| Compound | Space group | Functional | Result |
|---|---|---|---|
| Fe6GaSi | P4/mmm | r²SCAN | magnetic moment at the Ga site -0.16 μB; magnetic moment at the Si site -0.18 μB |
| Na$_3$LaMn$_3$O$_3$(AsO$_4$)$_3$ | P6$_3$/m | r2SCAN+U | magnetic moment at the Mn site 3.34 μB |
| MnTi$_4$Te$_8$ | C2/m | r2SCAN+rVV10 | magnetic moment at the Mn site 4.16 μB |
| HfNi$_{12}$Zn$_3$ | P4/mmm | r²SCAN | magnetic moment at the Hf site -0.06 μB |
| Y$_2$TiGaN | P4/mmm | r²SCAN | magnetic moment at the Y site 0.06 μB; magnetic moment at the Ti site 0.82 μB; magnetic moment at the Ga site -0.11 μB; magnetic moment at the N site -0.08 μB |
| CrMoO$_4$ | Cmmm | r2SCAN+U | magnetic moment at the Cr site 2.43 μB; magnetic moment at the Mo site 0.65 μB |
| YFe$_2$Ga | Pmma | r²SCAN | magnetic moment at the Y site -0.18 μB; magnetic moment at the Ga site -0.07 μB |
| Na$_3$Cd$_2$UO$_6$ | C2/m | r2SCAN+U | magnetic moment at the U site 0.91 μB |
| Na$_4$Ac$_3$PuS$_8$ | R$\bar{3}$m | r2SCAN+rVV10 | magnetic moment at the Pu site 4.76 μB |
| NiRh5Zn4 | P4/mmm | r²SCAN | magnetic moment at the Ni site 1.18 μB |
| TaNb(PO$_4$)$_3$ | R3c | r²SCAN | magnetic moment at the Nb site 0.47 μB |
| Ag$_3$NpI$_8$ | R$\bar{3}$m | r2SCAN+rVV10 | magnetic moment at the Ag site -0.08 μB; magnetic moment at the Np site 3.17 μB |
| Ag$_4$CuF$_7$ | C2/m | r²SCAN | magnetic moment at the Cu site 1.03 μB |
| Mn$_2$TiSn | P4/mmm | r²SCAN | magnetic moment at the Mn site 3.49 μB; magnetic moment at the Ti site -1.41 μB; magnetic moment at the Sn site -0.08 μB |
| KNaAgF$_6$ | C2 | r²SCAN | magnetic moment at the Ag site 0.38 μB |
| PtF$_6$ | Pnma | r2SCAN+rVV10 | magnetic moment at the Pt site 0.65 μB |
| CuFeF$_6$ | Fm$\bar{3}$m | r2SCAN+U | magnetic moment at the Cu site -1.20 μB; magnetic moment at the Fe site 3.97 μB |
| Cr2Pt9Ga | P4/mmm | r²SCAN | magnetic moment at the Cr site 3.09 μB |
| Ce$_2$Rh$_3$Be | R$\bar{3}$m | r²SCAN | magnetic moment at the Ce site 0.54 μB; magnetic moment at the Rh site -0.05 μB |
| V3MnGa2C2 | P3m1 | r²SCAN | magnetic moment at the Mn site 2.58 μB |
| Rb$_3$Ag$_2$CeBr$_9$ | C2/m | r2SCAN+rVV10 | magnetic moment at the Ag site 0.08 μB; magnetic moment at the Ce site 0.57 μB |
| Rb$_2$Cd$_3$ScF$_{12}$ | R$\bar{3}$m | r²SCAN | magnetic moment at the Cd site 0.08 μB |
| LiMn3CrO8 | R3m | r2SCAN+U | magnetic moment at the Mn site 2.71 μB; magnetic moment at the Cr site 2.41 μB |
| Fe$_6$Zn$_2$C | P4/mmm | r²SCAN | magnetic moment at the Zn site -0.10 μB; magnetic moment at the C site -0.18 μB |